Computed values

formula, system, theory, remark, result
"methylated a-SiO2 representing SiOCH, with surface densities of 2.8 nm⁻² for Si-CH3 and 1.4 nm⁻² for OH", "inhibitor layer of CF3COOH (bound by CF3COOH + OH* → C2O2F3* + H2O), 1.45 nm² supercell", rev-vdW-DF2//r2SCAN+rVV10, r2SCAN+rVV10 missed its lab check on layers' densities and losses; another form might fill its gaps; one patch of a glass that a learned potential made; the slab may have a lower form; this layer may not form, number of molecules per unit area at saturation (until sites run out or further molecules gain over 0.5 eV less than the first) 0.7 molecules per nm²
"a-InGaZnO4 (low density, 5.53 g/cc)", "O atom (bonded to 1 In, 1 Ga and 2 Zn; to 1 In, 1 Ga and 1 Zn without the defect; 3.41 Å from the defect) at interstitial H (charge +1; as a hydroxyl; nearest metals Ga at 2.3 Å, Zn at 2.6 Å, Zn at 2.9 Å, Zn at 3.6 Å and Zn at 3.6 Å)", r²SCAN, "not checked against measurements; a learned potential made the glass; includes a lasting rearrangement of the glass; without the cell's charged background, about 0.2 eV higher per unit of positive charge; with the core hole its sign may differ", "O 1s BE shift (initial state only) vs. mean O BE of the defect-free film 0.47 eV; O 1s binding energy shift without final-state effects, relative to the same atom in the absence of the defect 0.59 eV"